PET-MAD-S 1.6 (machine-learned potential) run on PtRh₄Ti₅ (P4/mmm, #123) finished: mean atomic volume = 15.0 Å³ per atom